Calculated properties

* an O vacancy with added NH near the interface of nitrided SiO2 on the polar faces of 4H-SiC, 0.9 Å into the amorphous SiO2 from interface 1, the Si face, (0001), of 4H-SiC against nitrided SiO2: TASK (remark: one site in one model; shallow levels aren't counted; the passivant doesn't stay bonded at the defect; includes a wider rearrangement of the stack; its rebonding leaves an atom further out short of a bond) most stable defect charge state at the valence-band edge of 4H-SiC 2 e, q(E_F = E_C), 4H-SiC -2 e